Calculated properties

1. hydroxylated α-Al2O3(0001) with 15.3 bridging OH/nm², reaction O-H* + Hf(NEtMe)4 → O-Hf(NEtMe)3* + HNEtMe (first ligand exchange), slab model with a 1.37 nm² lateral cell: HSE06-D3(BJ)//r2SCAN+rVV10 (remark: not checked against measurements; other bonds change too) E_rxn (separated products vs. separated reactants) -2.02 eV
2. conversion of adsorbed CHC(C)O and adsorbed oxygen into adsorbed CC(C)O and adsorbed OH on Ru(10-15): rev-vdW-DF2 (remark: not checked against measurements) reaction energy relative to isolated adsorbed species, without coadsorbate interactions 0.41 eV
3. bare Mo(110) slab, reaction Mo(NtBu)2(NMe2)2 → Mo(NtBu)(NMe2)2* + NtBu* (Mo(NtBu)2(NMe2)2 = bis(tert-butylimido)bis(dimethylamido)molybdenum) at a full inhibitor layer of bis(dimethylamino)dimethylsilane (bound by SiMe2(NMe2)2 → SiC6H17N2* + ½ H2; 2.0 per nm²), less one molecule per cell,, 1.54 nm² of surface per supercell: optB88-vdW//r2SCAN+rVV10 (remark: not checked against measurements; the inhibitors move aside, over an unknown barrier) energy change of reaction from isolated reactants to adsorbed products -1.97 eV
4. amorphous SiO2 with 4.1 OH per nm², reaction O-H* + O-AlCl2* → (O)2AlCl* + HCl (later ligand exchange; following O-H* + AlCl3 → O-AlCl2* + HCl; the grafted Al is bonded to one O and one OH of the surface), 1.45 nm² cell: ωB97M-V//r2SCAN+rVV10 (remark: not checked against measurements; one patch of a glass that a learned potential made) reaction energy to the separated products at the best site found 1.35 eV